Simulation summary

We ran r2SCAN meta-GGA on SrHg (space group Pm-3m) and found that its ρ is 7.68 g/cm³, its decomposition energy (negative if stable) is -72 meV per atom and its total density of states (TDOS) at EF is 0.60 per eV per atom.

We ran r2SCAN meta-GGA on Mg3In2N (space group R-3m) and found that its ρ is 4.66 g/cm³, its decomposition energy (negative if stable) is 47 meV per atom, its cohesive energy is 2.86 eV/atom and its total density of states (TDOS) at EF is 0.18 per eV per atom.

When PSBr (space group Ama2) is calculated with optB86b-vdW, the ρ is 2.81 g/cm³.

When LiFeAl2 (space group P4/mmm) is calculated with r2SCAN meta-GGA, the ρ is 3.60 g/cm³, the decomposition energy (negative if stable) is 38 meV per atom, the cohesive energy is 3.54 eV/atom and the total density of states (TDOS) at EF is 0.31 per eV per atom.

We ran r2SCAN+rVV10 on Tl2BaBr4 (space group Pmmn) and found that its ρ is 6.10 g/cm³ and its cohesive energy is 3.42 eV/atom.

We ran r2SCAN+D4 on HgICl (space group Pmmn) and found that its ρ is 5.96 g/cm³ and its decomposition energy (negative if stable) is 34 meV per atom.

When BaPb4S5 (space group R-3m) is calculated with r2SCAN+rVV10, the ρ is 6.81 g/cm³ and the cohesive energy is 4.01 eV/atom.

When AcSi2H (space group P3m1) is calculated with r2SCAN meta-GGA, the ρ is 6.41 g/cm³, the cohesive energy is 4.18 eV/atom and the total density of states (TDOS) at EF is 0.354 per eV per atom.

We ran r2SCAN+rVV10 on LaOsPtSi2 (space group I-4m2) and found that its ρ is 10.88 g/cm³, its cohesive energy is 6.66 eV/atom and its total density of states (TDOS) at EF is 0.318 per eV per atom.

We ran r2SCAN+D4 on CuHgSBr (space group Pmma) and found that its ρ is 6.60 g/cm³ and its decomposition energy (negative if stable) is 26 meV per atom. In experiments on CuHgSBr (orthorhombic), the density is 6.6 g/cm³ (298 K, calculated from X-ray cell).

When Mg3TiN3F (space group R3m) is calculated with r2SCAN meta-GGA, the ρ is 3.81 g/cm³, the decomposition energy (negative if stable) is 46 meV per atom and the cohesive energy is 4.88 eV/atom.

When LiCa2Pt2 (space group Immm) is calculated with DFT (PBEsol), the ρ is 7.81 g/cm³ and the total density of states (TDOS) at EF is 0.33 per eV per atom.

We ran DFT (PBEsol) on YNiSi (space group I41md) and found that its ρ is 5.52 g/cm³ and its total density of states (TDOS) at EF is 0.68 per eV per atom.

When Y3Ge3H2 (space group Cmcm) is calculated with r2SCAN+rVV10, the ρ is 5.88 g/cm³, the decomposition energy (negative if stable) is 14 meV per atom, the cohesive energy is 4.61 eV/atom and the total density of states (TDOS) at EF is 0.31 per eV per atom.

We ran r2SCAN meta-GGA on Zr2ZnN (space group Cmcm) and found that its ρ is 6.97 g/cm³, its decomposition energy (negative if stable) is 11 meV per atom and its total density of states (TDOS) at EF is 0.48 per eV per atom.

When BaNb2O6 (barium metaniobate) (space group R3m) is calculated with r2SCAN meta-GGA, the ρ is 5.51 g/cm³, the decomposition energy (negative if stable) is 29 meV per atom and the cohesive energy is 6.64 eV/atom. Measurements on BaNb2O6 (phase not stated) find a density of 5.44 g/cm³.